Q: What does TASK give for Pb4SnSe2Te3 (space group #160) (at a pressure of 4 GPa)?
A: The computed band-gap energy is 0.8 eV.

Task: estimate the r2SCAN meta-GGA result for CaAuO2 (space group #65) (constrained to the SrAuO2 lattice).
Answer: average of the 6 shortest interatomic distances from the Ca site 2.550 angstrom

Task: estimate the DFT (PBEsol) result for NiTi (space group #157) ([0001] axis strained uniaxially by -2%).
Answer: density of states within about 0.4 eV of the Fermi energy 1.193 states/eV per atom, maximum spin magnetic moment on a single atom 0.000 μB, strain energy 1.619 meV/atom and uniaxial stress (+ tensile, − compressive) -1.818 GPa

Q: What does SCAN give for Sn7Si5 (space group Pm)?
A: The formation energy per atom is 0.2 eV per atom.

Q: What does vdW-DF2 give for HfZr3N4 (space group #12) ([100] axis strained uniaxially by -0.75%)?
A: The computed band-gap energy is 0.0 eV.

Task: estimate the HSE06 hybrid DFT result for La4CoAg2 (space group #12) (at a pressure of 6 GPa).
Answer: density of states within about 0.2 eV of the Fermi energy 0.683 states/eV per atom

Task: estimate the r2SCAN meta-GGA result for MgAg2F8 (space group I422) (remark: doubtful: two programs disagree under PBEsol).
Answer: reflectivity at 589 nm 17.31 % and extinction coefficient κ (λ = 589 nm) 0.438

Task: estimate the DFT (PBEsol) result for YGa12 (space group #225).
Answer: formation energy per atom 0.1 eV per atom

Q: What does r2SCAN meta-GGA give for Sr4Ga3Si (space group Pmm2)?
A: The volume is 30 A^3/atom.

Task: estimate the optB86b-vdW result for NiBeZn2S4 (space group #121).
Answer: computed band-gap energy 0.0 eV

Task: estimate the SevenNet-l3i5 (machine-learned potential) result for Ni5CuP (space group #123).
Answer: incompressibility 183 GPa

As measured, unstrained Cs2AgBiCl6 (double perovskite, Fm-3m) has a band gap of 2.77 eV.
Q: What does HSE06 hybrid DFT give for elpasolite Cs2AgBiCl6 (-2.25% biaxial strain parallel to (001), zero out-of-plane strain)?
A: The computed band-gap energy is 2.8 eV.